PBEsol run on NaIrS₂ (space group R3m) finished: directionally averaged hole effective mass (harmonic mean) = 0.975 m0, shear modulus (VRH average) = 28.33 GPa, polycrystalline Young's modulus (Hill) = 75.74 GPa, elastic constant C11 = 173.3 GPa, elastic constant C12 = 61.50 GPa
HSE06 run on Fe2AlV (space group Cmmm) finished: volume per atom = 11 Å3/atom
PBEsol run on Na₂ZnSiSe₄ (space group I4̄) finished: directionally averaged hole effective mass (harmonic mean) = 0.498 m0, elastic constant C11 = 62.68 GPa, elastic constant C12 = 24.78 GPa, elastic constant C13 = 27.08 GPa, elastic constant C33 = 24.54 GPa
r2SCAN+rVV10 run on Hf3Se3S2Te (space group P1) (remark: doubtful: it includes the strain energy of another functional's geometry) finished: E_form = -1.6 eV/atom
r²SCAN run on Ti2TaSn (space group Ama2) finished: E_form = -0.2 eV/atom
PBE0 run on LiSb₃O₄Cl₂ (space group Amm2) finished: bulk modulus B = 51 GPa
r²SCAN run on Au₂InGaO₄ (space group Pnnm) finished: lowest q = 0 optical phonon frequency ν_opt (minus sign if imaginary) = 39.05 1/cm, κ_l,avg (300 K) = 13.32 W/m-K, direction-averaged lattice contribution to the thermal conductivity at 300 K with every element isotopically pure = 13.35 W/m-K
r²SCAN run on In₃AlAs₂Bi₂ (space group Fmm2) finished: D(E) averaged from about 0.2 eV below to about 0.2 eV above E_F = 0.018 states/eV per atom
PET-OMat-S (machine-learned potential) run on Hf₃Pt₂Au (space group P4/mmm) (remark: without LO-TO splitting) finished: ω_max(Γ) = 135 1/cm
r2SCAN+D3(BJ) run on P₂Se (space group P2₁/m), (001)-plane biaxial strain: +1.5% finished: lowest q = 0 optical phonon frequency ν_opt (minus sign if imaginary) = 77.63 1/cm
r²SCAN run on TaMoN₂ (space group P321) finished: lattice constant a = 5.170 Å, cell length c = 5.757 Å, D_calc = 11.40 g/cc, average nearest-neighbor distance = 2.050 Å
rSCAN run on Hf₃CN₂ (space group I4/mmm) finished: E_form = -1.8 eV/atom
PET-OMAD-S+D3(BJ) (machine-learned potential) run on AgIn₃Sb₂Te₂ (space group P4̄m2), (001)-plane biaxial strain: +2% finished: lowest q = 0 optical phonon frequency ν_opt (minus sign if imaginary) = 28.43 1/cm
r²SCAN run on MgCu₅ (space group P6/mmm) finished: D(E) averaged from about 0.2 eV below to about 0.2 eV above E_F = 0.318 states/eV per atom, intraband plasma frequency ω_p (isotropic average) = 6.929 eV, ħω_p,ab = 6.367 eV, Drude plasma energy ħω_p along the c axis = 7.934 eV, directionally averaged resistivity–mean free path product = 9.364 10⁻¹⁶ Ω m², resistivity–mean free path product in the basal plane = 10.31 10⁻¹⁶ Ω m²
r²SCAN run on n = 3 Ruddlesden–Popper Sr₄Ti₃O₁₀, +1.6% biaxial strain in (110), no Poisson relaxation finished: average nearest-neighbor distance = 2.131 Å, shortest bond length from O to its first coordination sphere = 1.959 Å, longest O bond length in the first coordination shell = 2.018 Å
PBEsol+SOC run on ZrIrAuAl (space group F4̄3m) finished: D(E) averaged from about 0.2 eV below to about 0.2 eV above E_F = 0.591 states/eV per atom